Simulation summary

| crystal | symmetry | case | method | result |
|---|---|---|---|---|
| trigonal ScGe2BiTe5 | P3m1 | -3% biaxial strain in (0001), no Poisson relaxation | TASK | hole mass (harmonic mean over directions) 0.091 m_e |
| Co7Al | Fm-3m | +2.25% biaxial strain in the (001) plane, other dimensions held | DFT (PBEsol) | mean distance to the nearest neighbour 2.493 Å; shortest distance from Al to its first shell of neighbours 2.493 Å; longest distance from Al to its first shell of neighbours 2.521 Å |